Calculations on a (100)-oriented Mg$_{2}$Rh$_{2}$Zn surface (No. 127) (thickness t = 12.9 Å) with PBEsol yield a surface energy of 1.8 J/m^2.

With MS0, we obtain for the (100) surface of Nb3B4 (Immm) (7.8 Å film) (remark: doubtful: it includes the strain energy of another functional's geometry) a surface energy of 3.3 J/m^2.

With r2SCAN+rVV10, we obtain for a (11$\bar{2}$0)-oriented MgInVCl$_{6}$ surface (No. 149) (thickness t = 9.5 Å) a surface energy of 0.3 J/m^2.

With HSE06, we obtain for a (100)-oriented CsHO surface (No. 62) (thickness t = 8.8 Å) a surface energy of 0.2 J/m^2.

Calculations on a (100)-oriented Zr$_{4}$NiCu surface (No. 97) (thickness t = 9.8 Å) with HSE06 (remark: doubtful: it includes the strain energy of another functional's geometry) yield a surface energy of 1.9 J/m^2.

Calculations on a (010)-oriented MnP-type iridium monosilicide surface (No. 62) (thickness t = 4.9 Å) with r2SCAN+SOC (remark: doubtful: it includes the strain energy of another functional's geometry) yield a surface energy of 2.1 J/m^2.

With PBEsol, we obtain for the (11-20) surface of Al4P3As (P3m1) (3.9 Å film) a surface energy of 0.7 J/m^2.

With HISS, we obtain for a (110)-oriented rutile molybdenum dioxide surface (thickness t = 13.9 Å) (remark: doubtful: it includes the strain energy of another functional's geometry) a surface energy of 1.5 J/m^2.

With r2SCAN+D3(BJ)-ATM, we obtain for a (100)-oriented CaYSe$_{2}$F surface (No. 129) (thickness t = 7.9 Å) a surface energy of 0.8 J/m^2.

Calculations on a (11$\bar{2}$0)-oriented PdNiAuIn$_{2}$ surface (No. 156) (thickness t = 6.6 Å) with HISS (remark: doubtful: it includes the strain energy of another functional's geometry) yield a surface energy of 1.0 J/m^2.

Calculations on a (110)-oriented zirconium titanate surface (No. 109) (thickness t = 4.7 Å) with rigid-ion Morse (force field) yield a surface energy of 2.1 J/m^2.

With r2SCAN, we obtain for a (110)-oriented Sc$_{2}$IrCo surface (No. 225) (thickness t = 8.9 Å) a surface energy of 2.0 J/m^2.

With PBEsol+D3, we obtain for a (110)-oriented Ga$_{2}$GeS surface (No. 122) (thickness t = 15.8 Å) (remark: doubtful: it includes the strain energy of another functional's geometry) a surface energy of 0.8 J/m^2.

With rev-vdW-DF2, we obtain for a (110)-oriented NbW$_{3}$Mo$_{2}$ surface (No. 74) (thickness t = 6.1 Å) (remark: doubtful: it includes the strain energy of another functional's geometry) a surface energy of 3.7 J/m^2.

With LDA, we obtain for the (101) surface of Ru4PdSi5 (P4/mmm) (11.4 Å film) (remark: doubtful: it includes the strain energy of another functional's geometry) a surface energy of 2.6 J/m^2.

Calculations on a (0001)-oriented Zr$_{3}$NO surface (No. 148) (thickness t = 20.8 Å) with SOGGA (remark: doubtful: it includes the strain energy of another functional's geometry) yield a surface energy of 1.9 J/m^2.